Calculated properties

## delafossite ScCuO<sub>2</sub> (space group R-3m), point defect Mo<sub>Sc</sub>, 1 out of 7
MGGAC results
remark: doubtful
net spin magnetisation per cell: 3 Bohr magnetons
maximum local spin moment: 2.461 Bohr magnetons

## hafnium vanadium sulfide (Hf<sub>3</sub>VS<sub>8</sub>) (space group P2/m), neutral point defect v<sub>S</sub> (site 2 of 4), periodic cell with 24 atoms
r2SCAN+D3(BJ) results
remark: doubtful
net spin magnetisation per cell: 1.425 Bohr magnetons

## titanite-type CaGe2O5 (space group C2/c), B substituting for Ge (4-fold site), 1 in 8
PBEsol results
net spin magnetisation per cell: 0.999 Bohr magnetons
maximum local spin moment: 0.287 Bohr magnetons

## sodium manganese trichloride (space group R-3), point defect Fe<sub>Mn</sub>, 1 out of 6
r2SCAN+rVV10 results
net spin magnetisation per cell: 29 Bohr magnetons
maximum local spin moment: 4.516 Bohr magnetons

## Hg2NiTeO6 (space group R-3), neutral Te-on-Hg antisite, 40-atom cell
r2SCAN+rVV10 results
remark: not the ground state
net spin magnetisation per cell: 8 Bohr magnetons
maximum local spin moment: 1.694 Bohr magnetons

## vanadium titanium tantalum oxide (VTiTaO<sub>6</sub>) (space group P4<sub>2</sub>nm), neutral point defect Ti<sub>V</sub>, periodic cell with 36 atoms
PBEsol+U results
net spin magnetisation per cell: 7 Bohr magnetons
maximum local spin moment: 2.194 Bohr magnetons

## Hf2TiV2S10 (space group P-3m1), neutral S vacancy (site 2 of 5), 45-atom cell
HSEsol results
net spin magnetisation per cell: 8 Bohr magnetons
maximum local spin moment: 1.199 Bohr magnetons

## Sc3GaAl4N8 (space group Cm), Sr substituting for Sc (site 1 of 3), 1 in 6
r2SCAN results
net spin magnetisation per cell: 1 Bohr magnetons
maximum local spin moment: 0.436 Bohr magnetons

## lithium silver chloride (LiAgCl<sub>2</sub>) (space group I-42d), neutral point defect V<sub>Li</sub>, periodic cell with 32 atoms
vdW-DF-cx results
net spin magnetisation per cell: 0.930 Bohr magnetons
maximum local spin moment: 0.102 Bohr magnetons

## Cd<sub>2</sub>HgS<sub>2</sub>Se (space group I-4m2), point defect As<sub>S</sub>, 1 out of 10
HSE06 results
remark: doubtful
net spin magnetisation per cell: 1 Bohr magnetons

## VPd14Ga (space group P4/mmm), neutral Pd vacancy (site 2 of 5), 32-atom cell
PBEsol results
remark: doubtful
net spin magnetisation per cell: 1.512 Bohr magnetons

## Ag<sub>2</sub>HgSiS<sub>4</sub> (space group I-42m), point defect In<sub>Hg</sub>, 1 out of 4
r2SCAN results
remark: doubtful
net spin magnetisation per cell: 0.467 Bohr magnetons
maximum local spin moment: 0.113 Bohr magnetons

## zirconium vanadium telluride (Zr<sub>2</sub>VTe<sub>6</sub>), neutral point defect v<sub>Te</sub> (next to 2 V and 1 Zr) in a sheet, periodic cell with 27 atoms
r2SCAN results
remark: doubtful
net spin magnetisation per cell: 6.145 Bohr magnetons

## BaBePH (space group P3m1), point defect Cu<sub>Be</sub>, 1 out of 9
LDA results
remark: doubtful
net spin magnetisation per cell: 0.246 Bohr magnetons
maximum local spin moment: 0.044 Bohr magnetons

## Bi2TiO5 (space group Cmc21), P substituting for O (1-fold site), 1 in 20
LDA results
net spin magnetisation per cell: 1 Bohr magnetons
maximum local spin moment: 0.310 Bohr magnetons

## Ba<sub>2</sub>OFAt (space group C2/m), neutral point defect V<sub>Ba</sub> (5-fold site), periodic cell with 30 atoms
optB88-vdW results
net spin magnetisation per cell: 1.987 Bohr magnetons
maximum local spin moment: 0.444 Bohr magnetons

## gallium aluminum nitride (Ga<sub>5</sub>AlN<sub>6</sub>) (space group Pmm2), point defect Hg<sub>Ga</sub> (site 1 of 3), 1 out of 20
PBEsol results
remark: doubtful: the moment doesn't fit the electron count, so bands are partly filled on this k-mesh
net spin magnetisation per cell: 0.697 Bohr magnetons
maximum local spin moment: 0.135 Bohr magnetons

## CrPO<sub>5</sub> (space group Cc), point defect W<sub>Cr</sub>, 1 out of 4
r2SCAN results
net spin magnetisation per cell: 4 Bohr magnetons
maximum local spin moment: 1.631 Bohr magnetons

## artroeite (H<sub>2</sub>PbAlO<sub>2</sub>F<sub>3</sub>), neutral point defect V<sub>F</sub> (next to 1 Al), periodic cell with 36 atoms
r2SCAN results
net spin magnetisation per cell: 1 Bohr magnetons
maximum local spin moment: 0.131 Bohr magnetons

## Mg<sub>3</sub>Cd<sub>3</sub>Se<sub>4</sub>Te<sub>2</sub> (space group P3m1), point defect As<sub>Te</sub> (next to 4 Cd), 1 out of 8
PBEsol results
remark: doubtful: the moment doesn't fit the electron count, so bands are partly filled on this k-mesh
net spin magnetisation per cell: 0.556 Bohr magnetons
maximum local spin moment: 0.143 Bohr magnetons

## strontium manganese tin oxide (Sr<sub>4</sub>MnSnO<sub>8</sub>) (space group P4/mmm), point defect P<sub>O</sub> (next to 1 Sn), 1 out of 16
PBEsol results
remark: not the ground state
net spin magnetisation per cell: 5.754 Bohr magnetons
maximum local spin moment: 2.492 Bohr magnetons

## lithium lanthanum iron oxide (LiLa<sub>2</sub>FeO<sub>6</sub>) (space group R-3), point defect Cr<sub>Fe</sub>, 1 out of 4
EV93 results
remark: not the ground state
net spin magnetisation per cell: 9.97 Bohr magnetons
maximum local spin moment: 2.390 Bohr magnetons

## cesium sodium manganese hydride (Cs<sub>2</sub>NaMnH<sub>6</sub>) (space group P-3m1), neutral point defect Cs<sub>i</sub>, periodic cell with 60 atoms
r2SCAN results
net spin magnetisation per cell: 11 Bohr magnetons
maximum local spin moment: 1.633 Bohr magnetons

## GdWO<sub>4</sub>Cl (space group C2/m), point defect Se<sub>Cl</sub>, 1 out of 4
r2SCAN results
net spin magnetisation per cell: 29 Bohr magnetons
maximum local spin moment: 6.766 Bohr magnetons